DFT results

junction between β-AlIn0.25Ga0.75O3 and β-Ga2O3 (substrate: β-AlIn0.25Ga0.75O3(010)) / a dielectric-dependent hybrid + spin-orbit coupling / electron barrier from the first layer into the second -0.622 eV / calculated first layer's gap 5.80 eV / calculated second layer's gap 5.11 eV